When the neutral Ge vacancy in SnGeSi₂O₈ in No. 10 (48-atom supercell, elemental reference states) is calculated with r2SCAN meta-GGA, the formation energy is 12.14 eV.